First-principles data

r2SCAN+U run on TiMn3O6 [#1] finished: E_hull = 74 meV per atom, mass per unit volume = 4.69 g cm⁻³